First-principles data

When the removal of one surface atom as CuCl(g) on initially bare Cu(110), after adsorbing 1.4 Cl per nm² (0.72 nm² cell) is calculated with rev-vdW-DF2//r2SCAN+rVV10 (remark: not checked against measurements; an upper bound), the energy cost of removal at the easiest site found, with any ligands abstracted from the surface is 3.73 eV. We ran r2SCAN on r2SCAN+rVV10 geometries on an N atom (in C9H27N3Sn; bonded to H, 2 C and Sn; donating an H bond to O) of reacted Sn(iPr)(NMe2)3 (turned into C9H27N3Sn (with H2 from the slab, on O)) on low-cristobalite SiO<sub>2</sub> (101) facet terminated by single silanols at 4.9/nm² (0.61 nm⁻² coverage) (remark: other products may be lower) and found that its ground-state Bader charge of N is -1.24 e, its final-state Bader charge of N, including the core-hole charge is -1.21 e and its ΔN<sub>Bader</sub> of the adsorbate (core-hole state minus ground state, overestimates charge transfer) is 0.13. We ran PBE0-D3(BJ) on gaseous BH2I and found that its B–H distance is 1.19 Å and its B–I distance is 2.10 Å. We ran DFT-r2SCAN on Ge (Fd-3m) doped with 1.85 at.% substitutional Al (8.1×10²⁰ cm⁻³) (periodic charge-neutral doping, pristine r2SCAN lattice constants, SOC not included, using the L-valley conduction band edge) (remark: not checked against measurements) and found that its height of the zone-center valley above the bottom of the conduction band in the pure host is -0.062 eV, its change with doping in the energy of the zone-centre valley relative to the conduction band edge is 0.021 eV, its CBM-referenced energy of the pristine host's conduction valley at 0.81 of the Γ→X path is 0.346 eV and its doped-minus-undoped energy of the conduction valley at fraction 0.81 along Γ–X, each referenced to its own band edge is -0.023 eV. When the aqueous oxidation of the Si-H bond of Si(SiH3)(CH3)(OH)-H (a cluster model of silicon with carbon) by H2O2 (3 additional explicit water molecules, 1 M etchant, stepwise oxidation) is calculated with DLPNO-CCSD(T)/CBS//B3LYP-D4 plus ωB97M-V/SMD solvation (remark: this method missed its lab check), the G<sub>rel</sub> of the reactant complex (RC) at 25 °C, with the infinitely separated reactants set to zero is 27.5 kJ/mol, the free energy of the adduct intermediate relative to the isolated reactants at 25 °C is 108.3 kJ/mol, the ΔG(TS2) vs. separated reactants (O–H formation, Si–H and O–O scission, H transfer, 25 °C) is 125.6 kJ/mol and the product-complex free energy at 25 °C, referenced to the free reactants is -434.3 kJ/mol. We ran DFT-PBEsol on polar o-HfO<sub>2</sub> co-doped on the cation sublattice with Al (6.25%) and Ta (6.25%) (unstressed, one Hf<sub>28</sub>Al<sub>2</sub>Ta<sub>2</sub>O<sub>64</sub> special quasi-random structure, single-domain, long axis labelled 1, positive 3 along the polarization relative to the fluorite parent phase) (remark: not checked against measurements) and found that its elastic stiffness coefficient c44 (Voigt notation) is 86 GPa, its elastic stiffness coefficient c55 (Voigt notation) is 79 GPa and its elastic stiffness coefficient c66 (Voigt notation) is 119 GPa. We ran r2SCAN+rVV10 on Pca2_1 Hf<sub>0.5</sub>Zr<sub>0.5</sub>O<sub>2</sub>:(Gd,Ga) with 6.25% Gd and 6.25% Ga on the cation sublattice and 3.12% charge-compensating V_O on the O sublattice (fully relaxed, single Hf<sub>14</sub>Zr<sub>14</sub>Gd<sub>2</sub>Ga<sub>2</sub>O<sub>62</sub> SQS) and found that its Q<sub>Bader</sub>(Gd), mean is 2.21 e, its Q<sub>Bader</sub>(Hf), mean is 2.72 e, its Q<sub>Bader</sub>(Zr), mean is 2.68 e, its Q<sub>Bader</sub>(Ga), mean is 2.00 e and its Q<sub>Bader</sub>(O), mean is -1.36 e. When Hf(MeCp)2Me(OMe) adsorbed on 4H-SiC(0001), with one OH on each top Si atom (molecular adsorbate, areal density 0.56 nm⁻²) is calculated with r2SCAN+rVV10 (remark: an idealized termination), the deformation energy of the substrate is 0.02 eV, the energy cost of distorting the adsorbate from its free geometry to its adsorbed geometry is 0.01 eV, the interaction energy of adsorbate and substrate frozen in their adsorbed geometries is -0.79 eV and the non-local dispersion part of the adsorption energy is -0.57 eV. When gaseous MoHF5 (name: pentafluorohydridomolybdenum) is calculated with ωB97M-V//ωB97X-D3(BJ), the Mo-centred 4d character of the orbital holding the additional electron in the structurally relaxed anion is 69 %, the F-centred 2p character of the orbital holding the additional electron in the structurally relaxed anion is 26 %, the proportion of the added electron's orbital lying outside the occupied shells of the free atoms at the optimized anion geometry is 6 % and the RMS radius of the excess-electron orbital in the relaxed anion is 1.3 Å. When the reaction of adsorbed TiF<sub>4</sub> with adsorbed AlI<sub>2</sub> to give adsorbed AlFI<sub>2</sub> and adsorbed TiF<sub>3</sub> on Al-terminated γ-TiAl(110) is calculated with rev-vdW-DF2 (remark: this method puts whole depositions too far uphill), the reaction energy relative to isolated adsorbed species, without coadsorbate interactions is 0.54 eV. When Mo incorporated on the Ta sublattice in Ta<sub>3</sub>N<sub>5</sub> (tantalum(V) nitride) (space group Cmcm) (8f Wyckoff site, 6 N neighbours at a mean 2.09 Å, elemental reservoirs) is calculated with r2SCAN with HSE06 band edges (remark: not checked against measurements), the E<sub>form</sub> (E<sub>F</sub> at midgap) is 2.44 eV and the lowest-formation-energy charge state at midgap is 1 e. When the reaction Al(C2H5)3(g) → 1/4 Al4C3(s) + 3/2 C(s) + 15/4 CH4(g) is calculated with r2SCAN+rVV10//rev-vdW-DF2 (remark: this method missed its lab check, putting depositions too far uphill), the ΔE<sub>rxn</sub> (electronic) is -2.67 eV, the ΔG at 200 °C with each gas at 1 bar is -4.17 eV, the ΔG at 300 °C with each gas at 1 bar is -4.44 eV and the ΔG at 400 °C with each gas at 1 bar is -4.70 eV. When a surface Ti atom (bonded to H and 5 N; 0.1 Å above the adsorbate-free surface's top heavy atom) beside reacted tBuCOOH (split into C5H9O2 (on Ti) and H (on Ti)) on bare (100) face of TiN (0.86 nm⁻² coverage) is calculated with r2SCAN ΔSCF on r2SCAN+rVV10 geometries (remark: its lab check passed, but had no case like this; other products may be lower), the E<sub>B</sub>(Ti 2p3/2) − E<sub>B</sub>(substrate Ti 2p3/2) is 0.29 eV, the initial-state contribution to the Ti 2p3/2 core-level shift relative to the substrate peak is 0.22 eV and the Ti 2p3/2 final-state shift vs. the substrate line is 0.07 eV. When the gas-phase dissociative electron attachment e⁻ + Si(iPr)Cl3 → SiCl3⁻ + iPr is calculated with PBE0-D3(BJ)//ωB97X-D3(BJ) (remark: not checked against measurements), the thermochemical threshold at 0 K is 0.74 eV. When aqueous-phase Ge–H scission of Ge(OH)<sub>3</sub>-H by the HF<sub>2</sub>⁻ ion (3 extra explicit H2O, [etchant] = 1 M, associative pathway) is calculated with ωB97M-V/C-PCM//B3LYP-D4 (remark: this method missed its lab check), the G<sub>rel</sub> of the reactant complex (RC) at 25 °C, with the infinitely separated reactants set to zero is 7.3 kJ/mol, the ΔG of TS1 for Ge-F bond formation at 25 °C with respect to the separate reactants is 24.9 kJ/mol, the free energy of the adduct intermediate relative to the isolated reactants at 25 °C is 14.6 kJ/mol, the Gibbs free energy ΔG at 25 °C of the second transition state, in which the Ge–H bond breaks and hydrogen is transferred, referenced to infinitely separated reactants is 106.9 kJ/mol and the product-complex free energy at 25 °C, referenced to the free reactants is -41.2 kJ/mol. When an O vacancy near the amorphous-Al<sub>2</sub>O<sub>3</sub>/bixbyite-In<sub>2</sub>O<sub>3</sub>(001) interface (5.2 Å into the amorphous Al2O3 from interface 1, total charge 0, reaction: the O vacancy + H2 → 2 H on its cations) is calculated with HISS (remark: one path at one site in one model; not checked against measurements), the forward activation energy is 0.78 eV, the E<sub>TS</sub> − E<sub>FS</sub> is 2.44 eV and the ΔE = E<sub>final</sub> − E<sub>initial</sub> is -1.66 eV.